Computed values

At the HSE06+SOC level, CB electrons in α-potassium nitrate shows a highest power factor normalised by the relaxation time at 300 K of 5.3 ×10¹⁰ W/(m K² s), a highest power factor normalised by the relaxation time at 600 K of 13 ×10¹⁰ W/(m K² s) and a highest power factor normalised by the relaxation time at 900 K of 19 ×10¹⁰ W/(m K² s). At the HSE06+SOC level, valence-band holes in Cl₃H₃NSc in P1̄ shows a highest power factor normalised by the relaxation time at 300 K of 7.8 ×10¹⁰ W/(m K² s), a highest power factor normalised by the relaxation time at 600 K of 14 ×10¹⁰ W/(m K² s) and a highest power factor normalised by the relaxation time at 900 K of 17 ×10¹⁰ W/(m K² s). According to r²SCAN+SOC, CB electrons in chromyl fluoride (CrO₂F₂) in P2₁/c (remark: The electrons are so heavy that they may hop rather than move in bands, which the calculation assumes) has a highest power factor normalised by the relaxation time at 300 K of 9.6 ×10¹⁰ W/(m K² s), a highest power factor normalised by the relaxation time at 600 K of 9.3 ×10¹⁰ W/(m K² s) and a highest power factor normalised by the relaxation time at 900 K of 8.2 ×10¹⁰ W/(m K² s). At the r²SCAN+SOC level, valence-band holes in Ba₂HoO₆Sb in Fm3̄m shows a highest power factor normalised by the relaxation time at 300 K of 34 ×10¹⁰ W/(m K² s), a highest power factor normalised by the relaxation time at 600 K of 58 ×10¹⁰ W/(m K² s) and a highest power factor normalised by the relaxation time at 900 K of 67 ×10¹⁰ W/(m K² s). At the HSE06+SOC level, electrons in Zr2O(AsO4)2 in C2/m shows a highest power factor normalised by the relaxation time at 300 K of 17 ×10¹⁰ W/(m K² s), a highest power factor normalised by the relaxation time at 600 K of 27 ×10¹⁰ W/(m K² s) and a highest power factor normalised by the relaxation time at 900 K of 30 ×10¹⁰ W/(m K² s). According to r²SCAN+SOC, electrons in Pb4Zr3TiO12 in Pm has a (PF/τ)_max (300 K, abs(S) ≥ 100 μV/K) of 11 ×10¹⁰ W/(m K² s). At the r²SCAN+SOC level, valence-band holes in GaInSSe₃Zn in P1 shows a (PF/τ)_max (300 K, abs(S) ≥ 100 μV/K) of 12 ×10¹⁰ W/(m K² s). At the HSE06+SOC level, valence-band holes in magnesium peroxide (MgO₂) in Pa3̄ shows a highest power factor normalised by the relaxation time at 300 K of 24 ×10¹⁰ W/(m K² s), a highest power factor normalised by the relaxation time at 600 K of 45 ×10¹⁰ W/(m K² s) and a highest power factor normalised by the relaxation time at 900 K of 56 ×10¹⁰ W/(m K² s).